DFT results

r2SCAN meta-GGA gives zinc blende AlN with Zn on 16.7% of the cation sites and Ti on 16.7% of the cation sites (stress-free, one quasi-random Al32Zn8Ti8N48 cell) (remark: not checked against measurements) a lattice constant a of 4.442 Å.

ωB97M-V//ωB97X-D3(BJ) predicts that the gas-phase dissociative ionization e⁻ + ZnEt(OMe) → Zn(OMe)⁺ + C2H5 + 2 e⁻ (remark: not checked against measurements) has a thermochemical threshold Eth(0 K) of 11.37 eV.

HSE06 (relaxed in HSE06) gives O interstitial in amorphous In-Ga-O (In:Ga = 1:2) (at a site where it rests at charge 0 as a peroxide ion, with O bonded to Ga at 2.01 Å, Ga at 2.10 Å, In at 2.45 Å, and O bonded to Ga at 1.94 Å, In at 2.33 Å) (remark: a learned potential made the glass; not checked against measurements, and a related check on crystals missed; one site in one model) a trap depth Ec − Et (0/-) of 0.68 eV, a trap depth Ec − Et (-/2-) of 1.70 eV, a trap level Et − Ev (0/2-) of 1.84 eV, a trap level Et − Ev (0/-) of 2.35 eV and a trap level Et − Ev (-/2-) of 1.33 eV.

DFT (PBEsol) predicts that Cu/Rh(111) (single Cu adatom, 0.25 ML S) (remark: not checked against measurements; the added element's arrangement is assumed) has a hopping diffusion barrier E_hop along the lowest-barrier direction of 0.261 eV.

B2GP-PLYP-D3(BJ)//ωB97X-D3(BJ) predicts that gaseous Ir(OH)2 (name: dihydroxoiridium) (remark: not checked against measurements; a ground state's spin is unsure) has an ionization energy (adiabatic) of 8.34 eV, an EA_v of 1.67 eV and an adiabatic electron affinity Eea of 1.99 eV.

DFT (PBEsol) gives a supported Pt_3 cluster on a single layer of MoS₂ (lowest-energy geometry found, no chemical reaction with the support) (remark: the same calculation in r2SCAN+rVV10 missed its lab check) an Eb/n relative to isolated adatoms (positive = attractive) of 0.38 eV, a ΔE for detaching one adatom to infinite separation on the surface of 0.83 eV and an excess energy per atom relative to the bulk metal of 2.42 eV.

HSE06 hybrid DFT predicts that a nearest-neighbor Oᵢ–Oᵢ pair in cubic yttria (space group Ia-3) (ground-state structure at each charge state q) (remark: not checked against measurements) has a lowest principal value of the elastic dipole tensor for q = -2, EF = E_VBM (positive = expansive) of 12.7 eV, a second-largest principal value of the elastic dipole tensor Pij at q = -2 with the Fermi level at the valence band edge (positive sign for expansion) of 16.6 eV and a highest principal component of the elastic dipole tensor, P_max (charge state -2, Fermi level at the valence band maximum, positive for expansion of the host) of 22.1 eV.

r²SCAN-D4//ωB97X-D3(BJ) predicts that the gas-phase ion-pair formation e⁻ + AlMe2F → AlMe2⁺ + F⁻ + e⁻ (remark: not checked against measurements) has a thermochemical threshold Eth(0 K) of 9.76 eV.

r2SCAN meta-GGA gives Pmmn Cu3Al(100) with one adsorbed H atom per cell (92 Å² surface cell, with the a axis shorter than b) (remark: not checked against measurements) a share of surface-reflected electrons that conserve k∥ of 0.84 and a fraction of electrons undergoing interband reflection of 0.21.

BEEF-vdW on rev-vdW-DF2 geometries gives an ordered monolayer of the phosphonic acid C8H19O3P (R-PO(OH)2 → RPO3H* + ½ H2, R = octyl) on bare Ta(110) surface (4.35 molecules/nm², 1 per cell) (remark: this kind of calculation missed its lab check; such changes were mostly too negative) a ΔWF upon coating of -2.40 eV.

HSE06 hybrid DFT gives Sc-doped wurtzite GaN with Sc on 4.17% of cation sites (stress-free, Ga₄₆Sc₂N₄₈ SQS supercell, one configuration) a lattice constant a of 3.198 Å and a cell length c of 5.187 Å.

HSE06 hybrid DFT predicts that an Y_Zr center in orthorhombic PZO (atoms exchanged with reservoirs of the pure elements) (remark: a hybrid suits this metal reservoir poorly; not checked against measurements) has a defect formation energy at mid-gap of 0.86 eV, a favoured charge state with the Fermi energy at the middle of the band gap of -1 e and a ΔEf(q = -1) with the Fermi energy at the VBM of 2.81 eV.

HSE06 on r²SCAN geometries predicts that a Zn atom (neighbours O at 1.91, 1.94, 1.96 and 1.98 Å; nearest metal Zn at 2.91 Å; 2.41 Å from the defect) at interstitial H (charge +1; as a hydroxyl; nearest metals Zn at 2.4 Å, Zn at 2.4 Å, Zn at 2.5 Å, Zn at 2.9 Å and Zn at 2.9 Å) in amorphous In-Zn oxide (In:Zn = 1:3) (remark: such values missed their lab check; a learned potential made the glass) has a ⁶⁷Zn quadrupolar coupling constant C_Q of 7.8 MHz and an asymmetry parameter η of the electric field gradient tensor of 0.43.

DFT-LDA gives the polar Pca2₁ phase of HfO₂ with 6.25 cat.% La and 6.25 cat.% Ta (coherently strained (001) film, 0% biaxial, disorder represented by one Hf₂₈La₂Ta₂O₆₄ quasirandom cell, single ferroelectric domain, 1-axis long, 3-axis parallel to the fluorite-referenced polarization) (remark: not checked against measurements) a piezoelectric stress coefficient e33 of -1.61 C/m², a piezoelectric stress coefficient e31 of -1.42 C/m², a piezoelectric stress coefficient e32 of -1.31 C/m², a piezoelectric stress coefficient e15 of -0.16 C/m² and a piezoelectric stress coefficient e24 of 0.76 C/m².

transition-state theory on r²SCAN+rVV10 predicts that the reaction OH* + aniline → NHPh* + H2O on TiN(111) terminated by a full O overlayer where the next N plane would sit, with one H per three O (0.93 nm² periodic slab, gas held at 10 Pa) (remark: not checked against measurements) has an Arrhenius activation energy of the gaseous product's desorption step, 250 °C of 0.60 eV, a log10 of the attempt frequency for desorption of the volatile product in s⁻¹ at 250 °C of 15.8 and a log10[k_des(product) (s⁻¹)] at 250 °C of 10.1.

PBEsol ΔSCF on r²SCAN+rVV10 geometries predicts that an S atom (in SH; bonded to H, and to Hf of the surface; accepting an H bond from O) of reacted H2S (split into SH (on Hf) and H (on O)) on clean (001)-oriented monoclinic HfO₂ surface (adsorbed at an areal density of 0.95/nm²) (remark: not checked against measurements; the surface is metastable, as it has a lower form; other products may be lower) has a S 2p3/2 core-level shift with respect to S bound to 2 H atoms in gaseous H₂S of -2.44 eV.

r²SCAN ΔSCF on r²SCAN+rVV10 geometries gives an F atom (bonded to Cl; accepting an H bond from N; one of 3 alike) of intact adsorbed ClF3 on NH₂/NH-terminated a-Si₃N₄ (4.3 NH₂ nm⁻², 4.3 NH nm⁻²) (adsorbed at an areal density of 0.86/nm²) (remark: not checked against measurements; one small patch, and a learned potential made the glass; the surface is metastable, as it has a lower form; at best metastable, as a reacted form is lower; less sure, as electrons probably drifted into a level that the hole pulls down) a F 1s binding energy shift vs. Cl-bonded F in gaseous ClF₃ (F–Cl bond length 1.71 Å) of -4.13 eV and a final-state (screening) part of the F 1s shift (relative to F bonded to Cl in gaseous ClF3, 1.71 Å from its heavy neighbour) of -2.06 eV.

r²SCAN+rVV10 gives wurtzite GaN with Sc on 66.7% of the cation sites (stress-free, one quasi-random Sc32Ga16N48 cell) (remark: not checked against measurements) an ε⊥^S (static, E ⊥ c) of 12.04 and a static relative permittivity εr along c at constant strain of 36.24.

r²SCAN+rVV10//rev-vdW-DF2 gives solid Al(iPr-amd)3 (molecular crystal, space group R3, 1 formula unit per primitive cell, hypothetical packing copied from the In analogue, an ordered model of a disordered crystal) (remark: the same calculation in rev-vdW-DF2 missed its lab check on differences between like compounds) a static-lattice sublimation energy of 152.8 kJ/mol and a sublimation enthalpy ΔH_sub at 298 K of 149.3 kJ/mol.

r²SCAN+rVV10 gives the reaction N(g) → N(surface) on copper (111) surface, bare before adsorption, with 18.2 × 10¹⁴ N atoms/cm² adsorbed (simulation cell with a 0.66 nm² cross-section parallel to the surface) (remark: this method missed its lab check; a rebuilt layer, which a real surface needn't reach) an avg. reaction energy, zero to current coverage of -3.73 eV.

HSE06 hybrid DFT gives Er-doped wurtzite AlN with Er on 41.7% of cation sites (stress-free, Al₂₈Er₂₀N₄₈ SQS supercell, one configuration) (remark: not checked against measurements) a lattice constant a of 3.405 Å and a cell length c of 5.197 Å.

DFT (PBEsol) predicts that the band of the O-C stretch of CH3 bonded to O (the 2nd highest in wavenumber of 3 such; one mode per cell) at the reacting site after the step O-H* + Hf(OMe)4 → O-Hf(OMe)3* + MeOH on α-cristobalite SiO₂(101) surface with 4.9 single silanol groups per nm² (cell covering 1.6 square nanometres) (remark: not checked against measurements; the product may have lower forms) has an IIR per cell (E ⊥ surface) of 11 km/mol.

PBE0-D3(BJ)//ωB97X-D3(BJ) predicts that the gas-phase ion-pair formation e⁻ + 2-C4F6 → CF3CCCF2⁺ + F⁻ + e⁻ (parent molecule: hexafluoro-2-butyne) (remark: not checked against measurements) has a thermochemical threshold Eth(0 K) of 10.14 eV.

r²SCAN+rVV10//rev-vdW-DF2 predicts that the reaction MoBr* + H* → Mo* + HBr* on Si-terminated tetragonal MoSi2(112) (remark: this method puts whole depositions too far uphill) has an energy of reaction with all species adsorbed separately of 2.69 eV.

r²SCAN+rVV10 gives rutile TiO₂ codoped with 2 Ga_Ti and 2 Ta_Ti per 8 f.u. (most stable ordering identified (Cm), optimized at zero stress) (remark: not checked against measurements) an O-projected weight of the valence band edge of 0.99, a fractional contribution of titanium to the conduction band edge of 0.75, a fractional contribution of oxygen to the conduction band edge of 0.09, a fractional contribution of gallium to the conduction band edge of 0.08 and a fractional contribution of tantalum to the conduction band edge of 0.08.

r²SCAN on r²SCAN+rVV10 geometries predicts that a surface Pt atom (bonded to 9 Pt, and to Mo of the adsorbate; 0.1 Å above the adsorbate-free surface's top heavy atom; one of 2 alike) beside the adsorbed product of the step MoO2Cl* → MoO2* + Cl* (earlier: MoO2Cl2 dissociates at its bond to Cl) on clean Pt(111) surface (adsorbed at an areal density of 0.94/nm²) (remark: the program warned about the relaxation's electronic state; the product may have lower forms) has a ground-state Bader charge of Pt of -0.26 e and a Pt Bader charge (core-hole state, incl. hole charge) of -0.20 e.

ωB97X-D3(BJ) gives gaseous HfCl(NMe2)2 (name: chlorobis(dimethylamido)hafnium) a zero point energy (ZPE) of 4.481 eV.

PBEsol on rescaled r²SCAN geometries gives a free-standing (111) nanofilm (thickness 0.62 nm) of nickel disilicide (space group Fm-3m) (conduction along [10-1] at 300 K, slab of 6 atomic layers cleaved to leave Si 0.78 Å above the underlying Ni plane on each face, ordered array of 8 F adatoms per nm² on the upper face) (remark: not checked against measurements) a ballistic conductance divided by width (Gb/W) of 5.60 G₀/nm, a Sharvin conductance per unit area of 0.697 ×10¹⁵ S/m², a per-area ballistic conductance ratio (G/A)/(G/A)_bulk of 1.19 and a conductivity relative to bulk at the same constant relaxation time of 1.20.

rev-vdW-DF2 predicts that Ir(111) with adsorbed MoOCl₄ and no other surface species or termination layer (coverage 0.98 per nm², reacted: split into MoOCl3 (on Ir) and Cl (on Ir), 1 Mo-Cl bond opened) (remark: the same calculation in r2SCAN+rVV10 missed its lab check; other products may be lower) has an energy of reactive adsorption from the gas phase, negative for exothermic adsorption of -3.21 eV.

DFT (PBEsol) gives La-substituted m-phase HfO₂ (P21/c) with a La cation fraction of 12.5% and a compensating O-vacancy fraction of 3.12% (stress-free, Hf₂₈La₄O₆₂ SQS supercell, one configuration) (remark: not checked against measurements) a one third of the trace of the optical dielectric tensor of 4.89.

r²SCAN on r²SCAN+rVV10 geometries gives a surface Ru atom (bonded to 9 Ru, and to Cl of the adsorbate; 1.2 Å below the adsorbate-free surface's top heavy atom; one of 3 alike) beside reacted SiHCl3 (split into Cl2Si (on O and Ru), H (on Ru) and Cl (on Ru)) on Ru(0001)-(2×2) with 0.25 ML of O in hcp sites (adsorbed at an areal density of 0.99/nm²) (remark: other products may be lower) a ground-state Bader charge of Ru of 0.12 e, a Ru Bader charge (core-hole state, incl. hole charge) of -0.18 e and a spread of the Ru 3d5/2 initial-state shifts across like atoms (highest minus lowest) of 0.16 eV.

ωB97M-V//ωB97X-D3(BJ) gives the gas-phase dissociation YCl2(NEtMe)⁻ → YCl(NEtMe) + Cl⁻ (remark: not checked against measurements) a reaction energy for dissociation at 0 K of 2.77 eV.